DFT results

At the DFT-r2SCAN level, CuZnGaSe3 (Cm) (300 K) shows a median mean free path of heat-carrying phonons of 130 nm, a median phonon group velocity (heat-carrying modes) of 2.4 km s⁻¹ and a median lifetime of the phonons responsible for heat conduction of 54 ps.

At the DFT-r2SCAN level, VFeRuAl (F-43m) (300 K) shows a median mean free path of heat-carrying phonons of 71 nm, a median phonon group velocity (heat-carrying modes) of 3.8 km s⁻¹ and a median lifetime of the phonons responsible for heat conduction of 18 ps.